Within harmonic transition-state theory on RPBE//rev-vdW-DF2, the detachment of HN(CH3)2 from the Mo center of Mo(HN(CH3)2)(NH)* yielding Mo(NH)* and HN(CH3)2* on the Mo/N termination of β-Mo2N(001) is found to have a log10(k_f/s⁻¹) at 200 °C of -0.3, a log10(k_f/s⁻¹) at 300 °C of 2.0 and a log10(k_f/s⁻¹) at 400 °C of 3.7.